Simulation summary

[phonons at Γ and the response to a field (r2SCAN+rVV10)] monoclinic Al₂Te₂Se (Cc): total (electronic + ionic) dielectric constant passed to AMSET = 9.0, effective PO phonon energy ħω_PO = 30 meV
[phonons at Γ and the response to a field (r2SCAN+rVV10)] AgCuZnSiTe4 (I-4): total (electronic + ionic) dielectric constant passed to AMSET = 12.7, effective PO phonon energy ħω_PO = 23 meV